{"compound": "amorphous InGaZnO4", "system": "In atom (bonded to 6 O; 3.54 Å from the defect) at an O vacancy (charge 0; the missing O was bonded to 2 In, 1 Ga and 1 Zn; nearest metals In at 1.8 Å, Zn at 1.9 Å, Ga at 2.2 Å, In at 2.7 Å and Zn at 3.2 Å)", "method": "LAK on r²SCAN geometries", "remark": "such values missed their lab check, which had only other elements; a learned potential made the glass", "quadrupole coupling C_Q of ¹¹⁵In [MHz]": -229}
{"compound": "amorphous In-Ga-Zn oxide (In:Ga:Zn = 4:2:3)", "system": "In atom (bonded to 4 O; 3.91 Å from the defect) at interstitial H (charge -1; as a hydroxyl; nearest metals Zn at 2.4 Å, Zn at 2.6 Å, Ga at 2.7 Å, In at 2.8 Å and In at 2.8 Å)", "method": "r2SCAN", "remark": "such values missed their lab check, which had only other elements; a learned potential made the glass; metals trap two of the electrons, and in HSE06 such forms are almost never as stable as charge +1", "quadrupole coupling C_Q of ¹¹⁵In [MHz]": -300, "field-gradient asymmetry η": 0.84}
{"compound": "amorphous indium gallium zinc oxide with an atomic ratio of In:Ga:Zn = 10:1:1", "system": "In atom (bonded to 6 O at 2.05 to 2.36 Å), defect-free, melt-quenched sample 4", "method": "r2SCAN", "remark": "such values missed their lab check, which had only other elements; a learned potential made the glass", "quadrupole coupling C_Q of ¹¹⁵In [MHz]": 183, "field-gradient asymmetry η": 0.72}
{"compound": "amorphous indium gallium zinc oxide with an atomic ratio of In:Ga:Zn = 2:1:2", "system": "In atom (bonded to 6 O at 2.17 to 2.38 Å), defect-free, melt-quenched sample 1", "method": "r²SCAN with semicore states", "remark": "such values missed their lab check, which had only other elements; a learned potential made the glass", "quadrupole coupling C_Q of ¹¹⁵In [MHz]": 188}